Compound  System  Theory  Remark  Result
bare monoclinic HfO2(-111)  surface Hf atom (bonded to 7 O, and to Cl of the adsorbate; 1.5 Å below the adsorbate-free surface's top heavy atom) beside the adsorbed product of the step HfCl3* → HfCl2* + Cl* (earlier: HfCl4 dissociates at its bond to Cl), coverage 0.76 per nm²  r2SCAN+rVV10  the product may have lower forms  shortest Hf–O bond length 1.95 angstrom; longest Hf-O bond distance 2.35 angstrom; Hf–Cl bond length to the adsorbate 2.97 angstrom
α-cristobalite SiO₂ (101) with silanol number αOH = 4.9 nm⁻² (single silanols)  Hf atom (in CHCl2HfO2; bonded to 2 O and 2 Cl, and to 2 O of the surface) of the adsorbed product of the step O-HfCl3* + HCOOH → O-HfCl2(O2CH)* + HCl (earlier: HfCl4 binds at O-H and loses Cl as HCl), surface concentration Γ = 0.61 nm⁻²  r2SCAN+rVV10  the product may have lower forms  shortest Hf–O bond length 2.19 angstrom; longest Hf-O bond distance 2.27 angstrom; shortest Hf–Cl bond length 2.33 angstrom; longest Hf-Cl bond distance 2.37 angstrom; shortest adsorbate–surface Hf–O distance 1.93 angstrom; longest Hf–O(surf) bond length 2.36 angstrom